r²SCAN+rVV10 gives Sr4SiP4 (P42/nmc) an incompressibility of 53 GPa.

r²SCAN gives Ba2Ru3B5 (C2) an incompressibility of 144 GPa.

r²SCAN+rVV10 gives La$_{4}$GeTe$_{2}$Se (P2/m) an incompressibility of 63 GPa.

r²SCAN+rVV10 gives C$_{24}$H$_{24}$CoN$_{6}$O$_{4}$ (P$\bar{1}$) an incompressibility of 21 GPa.

r²SCAN gives Ti$_{4}$N$_{3}$ (I4/mmm) an incompressibility of 247 GPa.

r²SCAN+rVV10 predicts that La8SnSb3Te4 (R-3m) has an incompressibility of 57 GPa.

r²SCAN predicts that ZrPd$_{7}$As$_{2}$ (I4/mmm) has an incompressibility of 160 GPa.

r²SCAN predicts that TaV$_{5}$C$_{6}$ (C2/m) has an incompressibility of 304 GPa.

r²SCAN predicts that CaHfZn (P4/nmm) has an incompressibility of 53 GPa.

r²SCAN+U predicts that Ca$_{3}$Mn$_{2}$Ir$_{2}$O$_{12}$ (P1) has an incompressibility of 139 GPa.

r²SCAN predicts that YZrAg (Cmcm) has an incompressibility of 76 GPa.

r²SCAN gives Sc$_{4}$PS$_{2}$ (Cmcm) an incompressibility of 101 GPa.

r²SCAN+rVV10 gives C$_{12}$H$_{11}$IO$_{4}$ (P$\bar{1}$) an incompressibility of 12 GPa.

r²SCAN+rVV10 predicts that Rb$_{2}$GeS$_{3}$ (C2/m) has an incompressibility of 20 GPa.

r²SCAN predicts that Pd$_{6}$CuZn (P4/mmm) has an incompressibility of 175 GPa.

r²SCAN predicts that In4P6N12S (Cm) has an incompressibility of 64 GPa.

r²SCAN+U gives Na2MnCl4 (Pbam) an incompressibility of 30 GPa.

r²SCAN+rVV10 gives vacancy-ordered double perovskite Rb$_{2}$PdBr$_{6}$ an incompressibility of 19 GPa.

r²SCAN+rVV10 predicts that CsBiP$_{2}$S$_{6}$ (P2$_{1}$) has an incompressibility of 19 GPa.

r²SCAN gives Sc$_{6}$Se$_{5}$ (C2/m) an incompressibility of 78 GPa.

r²SCAN predicts that Li2PbO3 (C2/c) has an incompressibility of 84 GPa.

r²SCAN predicts that LaCoC$_{2}$ (P4$_{1}$) has an incompressibility of 157 GPa.

r²SCAN gives Mg3AuN (Pm-3m) an incompressibility of 93 GPa.

r²SCAN predicts that Ti$_{4}$CoAg (P4/mmm) has an incompressibility of 130 GPa.